Simulation summary

r²SCAN gives VRh3 (space group Pm-3m) (remark: not checked against measurements) a V s-orbital share of the PDOS at EF of 2 %, a V p-state weight in the summed PDOS at EF of 1 %, a V-d fraction of the projected DOS at the Fermi energy of 26 %, a Rh s-orbital share of the PDOS at EF of 3 %, a Rh p-state weight in the summed PDOS at EF of 3 % and a Rh-d fraction of the projected DOS at the Fermi energy of 65 %. r²SCAN gives NiMgGe (space group Pnma) (remark: not checked against measurements) a Mg s-orbital share of the PDOS at EF of 5 %, a Mg p-state weight in the summed PDOS at EF of 3 %, a Ni s-orbital share of the PDOS at EF of 2 %, a Ni p-state weight in the summed PDOS at EF of 4 %, a Ni-d fraction of the projected DOS at the Fermi energy of 44 % and a Ge s-orbital share of the PDOS at EF of 3 %.